low-density amorphous structure of InGaZnO4 at 5.24 grams per cubic centimetre, O atom (bonded to 2 In and 1 Zn at 1.99 to 2.09 Å), pristine, quenched model 7 by r2SCAN meta-GGA (remark: such values missed their lab check; a learned potential made the glass) -> ¹⁷O quadrupolar coupling constant C_Q 5.17 MHz, ηQ 0.81